Computed values

When the reaction Ru(tmm)(CO)3 → Ru(tmm)(CO)2* + CO* (Ru(tmm)(CO)3 = tricarbonyl(trimethylenemethane)ruthenium) on 0.50 ML O/W(110) in the (2×1) phase (3-fold hollow sites) (in-plane cell area 1.13 nm², pressure of the gas 10 Pa) is calculated with transition-state theory on r²SCAN+rVV10 (remark: this method missed its lab check on sticking probabilities; a bond of the adsorbed molecule is much longer than in the gas; a lower path may exist; a lower, reacted state exists; the product can fall back, so it assumes a further step that takes 1 s; the saddle may be that of another motion), the common logarithm of the net per-site reaction rate in s⁻¹ at 150 °C, competition from other reactions ignored is 1.4, the common logarithm of the net per-site reaction rate in s⁻¹ at 250 °C, competition from other reactions ignored is -1.8, the common logarithm of the net per-site reaction rate in s⁻¹ at 350 °C, competition from other reactions ignored is -4.0 and the common logarithm of the net per-site reaction rate in s⁻¹ at 450 °C, competition from other reactions ignored is -5.5.

We ran transition-state theory on rev-vdW-DF2//r²SCAN+rVV10 on the reaction F* + Hf(NMe2)4 → NMe2* + HfF(NMe2)3 (Hf(NMe2)4 = tetrakis(dimethylamido)hafnium) on TiN(111) surface with 1 ML of F at the lattice positions of the next N layer (in-plane cell area 0.93 nm², pressure of the gas 10 Pa) (remark: this method missed its lab check on sticking probabilities; crowded by its periodic images; the product isn't quite the equation's; the saddle may be that of another motion) and found that its common logarithm of the net per-site reaction rate in s⁻¹ at 150 °C, competition from other reactions ignored is -21.2, its common logarithm of the net per-site reaction rate in s⁻¹ at 250 °C, competition from other reactions ignored is -18.2, its common logarithm of the net per-site reaction rate in s⁻¹ at 350 °C, competition from other reactions ignored is -16.1 and its common logarithm of the net per-site reaction rate in s⁻¹ at 450 °C, competition from other reactions ignored is -14.6.